DFT results

a-In–Ga–Zn–O with cation ratio In:Ga:Zn = 1:3:2, O atom (bonded to 1 In, 1 Ga and 1 Zn; 2.21 Å from the defect) at interstitial H (charge -1; as a hydroxyl; nearest metals Zn at 2.4 Å, Zn at 2.5 Å, Ga at 2.5 Å, Zn at 2.8 Å and In at 3.1 Å); r2SCAN (remark: such values missed their lab check; a learned potential made the glass; metals trap two of the electrons, and in HSE06 such forms are almost never as stable as charge +1; includes a lasting rearrangement of the glass); quadrupole coupling C_Q of ¹⁷O: 4.23 MHz; field-gradient asymmetry η: 0.32
underdense amorphous InGaZnO₄ of density 4.75 g/cm³, O atom (bonded to 2 Ga and 1 Zn; 3.74 Å from the defect) at interstitial H (charge -1; as a hydroxyl; nearest metals Zn at 2.5 Å, In at 2.7 Å, In at 2.7 Å, Ga at 2.9 Å and Ga at 3.6 Å); r2SCAN (remark: such values missed their lab check; a learned potential made the glass; it may ionize in a larger cell; metals trap two of the electrons, and in HSE06 such forms are almost never as stable as charge +1); quadrupole coupling C_Q of ¹⁷O: 4.11 MHz; field-gradient asymmetry η: 0.47